Simulation summary

Calculations on an O atom (bonded to 1 In, 1 Ga and 1 Zn; 2.60 Å from the defect) at interstitial H (charge -1; as a hydroxyl; nearest metals Ga at 2.5 Å, Zn at 2.6 Å, Ga at 2.6 Å, In at 2.8 Å and Ga at 3.0 Å) in amorphous InGaZnO4 generated with a cooling rate of 270 K/ps with r2SCAN (remark: such values missed their lab check; a learned potential made the glass; metals trap two of the electrons, and in HSE06 such forms are almost never as stable as charge +1; includes a lasting rearrangement of the glass) yield a quadrupole coupling C_Q of ¹⁷O of 5.03 MHz and a field-gradient asymmetry η of 0.73.